| Compound | System | Theory | Remark | Result |
|---|---|---|---|---|
| one B atom on free-standing pristine monolayer 1H-WS2 | where it lands | rev-vdW-DF2 on r²SCAN+rVV10 geometries | bonds of the sheet break open | net spin moment 1 μB |
| O vacancy–H complex in the interface region of Al2O3 on the As-terminated (001) surface of In0.5Ga0.5As | 1.8 Å from the upper As-terminated (001) face of In0.5Ga0.5As, interface 1, into amorphous Al2O3 | DFT-HSE06 | one site in one model | net magnetic moment (spin only) in charge state +1 0.00 μB; d(H–Al), shortest bond of the H atom, q = +1 1.685 Å; net atomic charge on the H atom from IAO population analysis, charge state +1 -0.22 e |
| Al2O3/Si(001) interface with As substituting the Si of a dangling bond backed by two Si and one O | 0.6 Å from the bottom Al2O3/Si(001) interface (interface 2), on the Si side | DFT-HSE06 | one site in one model | net magnetic moment (spin only) in charge state -2 0.00 μB; d(As–Si), shortest bond of the As atom, q = -2 2.330 Å; net atomic charge on the As atom from IAO population analysis, charge state -2 -0.42 e |
| near-interface V_O, amorphous SiO2 on 1L MoS2 | layer: amorphous SiO2, distance from interface 2: 7.3 Å, bonded atoms: 2 Si | HSE06+D3(BJ) | one site in one model | net magnetic moment (spin only) in charge state 0 0.00 μB; shortest Si-Si distance across the vacancy in charge state 0 2.42 Å |
| an O vacancy near the interface of orthorhombic HfO2(100) on amorphous SiO2 | 5.9 Å into the amorphous SiO2 from interface 2, at a site bonded to 2 Si | DFT-HSE06 | one site in one model | net magnetic moment (spin only) in charge state +2 0.00 μB; shortest Si-Si distance across the vacancy in charge state +2 4.85 Å |
| Ga vacancy near the interface of SiO2 on the polar faces of Al0.25Ga0.75N | interface 1 (SiO2 against metal-polar (0001) Al0.25Ga0.75N), 3.2 Å into Al0.25Ga0.75N, bonded to 4 N | DFT-HSE06 | one site in one model | net magnetic moment (spin only) in charge state 0 3 μB; shortest N-N distance across the vacancy in charge state 0 3.53 Å; highest Hirshfeld atomic spin density, on N, q = 0 0.78 μB |
| one H atom on a suspended h-BN monolayer with a V_B whose 3 rim atoms are O-substituted | saddle-point configuration for penetration | RPBE-D3(0) on r²SCAN+rVV10 geometries | - | net spin moment 1 μB |
| O vacancy near the interface of HfO2/SiO2 on Si(001) | d = 0.1 Å on the amorphous HfO2 side of interface 3 (second SiO2/HfO2 interface), bonded to 2 Hf and 1 Si | DFT-HSE06 | one site in one model | net magnetic moment (spin only) in charge state +1 1 μB; shortest Hf-Hf distance across the vacancy in charge state +1 3.38 Å; highest Hirshfeld atomic spin density, on Si, q = +1 0.57 μB |
| interstitial Ag near the a-Al2O3/a-InGaZn4O7 interface | d = 0.1 Å into a-InGaZn4O7 (interface 1), coordination 4 O for charge +3 and 4 O + 1 Zn for charge +1 | DFT-HSE06 | one site in one model; the defect moves or rebonds away from this site | net magnetic moment (spin only) in charge state +1 0.00 μB; d(Ag–O), shortest bond of the Ag atom, q = +1 2.225 Å; net atomic charge on the Ag atom from IAO population analysis, charge state +1 0.75 e |
| missing oxygen atom near the interface of o-HfO2(100) on a-Al2O3 | o-HfO2, d = 5.8 Å from interface 2, 3 Hf neighbours | DFT-HSE06 | one site in one model | net magnetic moment (spin only) in charge state -2 0.00 μB; shortest Hf-Hf distance across the vacancy in charge state -2 3.08 Å |
| near-interface V_As in a pseudomorphic In0.5Ga0.5As/InP(001) heterostructure | 0.8 angstroms inside the In0.5Ga0.5As from interface 1, at a site with 1 Ga and 3 In bonds | DFT-HSE06 | one site in one model | net magnetic moment (spin only) in charge state -1 0.00 μB; shortest Ga-In distance across the vacancy in charge state -1 2.88 Å |
| an O vacancy with added Cl near the interface of amorphous Al2O3 on amorphous SiO2 | 1.2 Å into the amorphous Al2O3 from interface 1 | DFT-HSE06 | one site in one model | net magnetic moment (spin only) in charge state -1 0.00 μB; d(Cl–Al), shortest bond of the Cl atom, q = -1 2.243 Å; net atomic charge on the Cl atom from IAO population analysis, charge state -1 -0.19 e |
| N_O + H near the interface of amorphous HfO2 on amorphous InGa3Zn2O8 | 0.6 Å deep in a-InGa3Zn2O8, measured from interface 1 | DFT-HSE06 | one site in one model; the passivant doesn't stay bonded at the defect | net magnetic moment (spin only) in charge state +4 0.00 μB |
| Zn_Si near the a-SiO2/a-InGaZnO4 interface | layer: amorphous SiO2, distance from interface 1: 1.0 Å, bonded atoms: 4 O | DFT-HSE06 | one site in one model | net magnetic moment (spin only) in charge state 0 2 μB; d(Zn–O), shortest bond of the Zn atom, q = 0 1.896 Å; net atomic charge on the Zn atom from IAO population analysis, charge state 0 1.55 e; highest Hirshfeld atomic spin density, on O, q = 0 0.78 μB |
| an extra Ag atom in silicon-rich hydrogenated amorphous silicon nitride (SiN:H) with 13% H | charge 0, mean over cells | DFT-r2SCAN | the glass is a bond-switching model | total magnetic moment at the transition state of migration 1 μB; d_min(Ag–X), X = any atom, migration saddle point 2.06 Å; network deformation energy of the glass in the activated state of the diffusion hop 2.13 eV |
| N_O near the a-Al2O3/a-InGa3Zn2O8 interface | layer: amorphous Al2O3, distance from interface 1: 5.2 Å, bonded atoms: 4 Al | DFT-HSE06 | one site in one model | net magnetic moment (spin only) in charge state +3 2 μB; d(N–O), shortest bond of the N atom, q = +3 1.215 Å; net atomic charge on the N atom from IAO population analysis, charge state +3 -0.13 e; highest Hirshfeld atomic spin density, on N, q = +3 0.99 μB |